Simulation summary

r2SCAN+U gives Fe$_4$O$_3$F$_5$ (Cmcm) an iron phonon band centre of 242 cm^-1, an oxygen phonon band centre of 447 cm^-1 and a fluorine phonon band centre of 287 cm^-1.
r2SCAN meta-GGA predicts that cubic perovskite RuBaO$_3$ (Pm$\bar{3}$m) has a phonon band center of 279 cm^-1, a Debye characteristic temperature from the first moment of the phonon spectrum of 534 K, a maximum phonon gap of 62 cm^-1, a vibrational energy at 0 K of 51.8 meV/atom and a specific heat capacity at constant volume c$_V$ (T = 298 K) of 0.367 J g⁻¹ K⁻¹.
r2SCAN+U predicts that CoCrSbO6 (P42nm) has a cobalt phonon band centre of 327 cm^-1, a chromium phonon band centre of 335 cm^-1, an antimony phonon band centre of 231 cm^-1 and an oxygen phonon band centre of 493 cm^-1.
r2SCAN meta-GGA gives baghdadite (ZrCa$_3$Si$_2$O$_9$) a calcium phonon band centre of 214 cm^-1, a zirconium phonon band centre of 223 cm^-1, a silicon phonon band centre of 597 cm^-1 and an oxygen phonon band centre of 463 cm^-1.
r2SCAN meta-GGA predicts that Ba3P3N7 (P2/c) has a barium phonon band centre of 104 cm^-1, a phosphorus phonon band centre of 564 cm^-1 and a nitrogen phonon band centre of 578 cm^-1.
r2SCAN+rVV10 predicts that MgMnGa4Se8 (P-4) has a magnesium phonon band centre of 251 cm^-1, a manganese phonon band centre of 163 cm^-1, a gallium phonon band centre of 177 cm^-1 and a selenium phonon band centre of 149 cm^-1.
r2SCAN meta-GGA gives Cu$_2$LaO$_4$ (C2/c) a lanthanum phonon band centre of 137 cm^-1, a copper phonon band centre of 244 cm^-1 and an oxygen phonon band centre of 413 cm^-1.
r2SCAN+rVV10 predicts that Ga$_7$Te$_{10}$ (R32) has a gallium phonon band centre of 160 cm^-1 and a tellurium phonon band centre of 104 cm^-1.